We ran r2SCAN + SOC on BaMgTaN3 (barium magnesium tantalum nitride) (No. 63) and found that its r2SCAN gap with the coupling is 1.99 eV.
We ran r2SCAN + SOC on C14H6N4O7 (P21) and found that its r2SCAN gap with the coupling is 1.70 eV.
When MgPtCl6 (magnesium platinum chloride) (No. 12) is calculated with r2SCAN + SOC, the r2SCAN gap with the coupling is 1.50 eV.
When Na5ReO6 (sodium rhenium oxide) (No. 12) is calculated with r2SCAN + SOC, the r2SCAN gap with the coupling is 2.64 eV.
We ran r2SCAN + SOC on Cu2ZnO4 (I41/a) and found that its r2SCAN gap with the coupling is 0.90 eV.
When AcSb5O12 (No. 166) is calculated with r2SCAN + SOC, the r2SCAN gap with the coupling is 3.84 eV.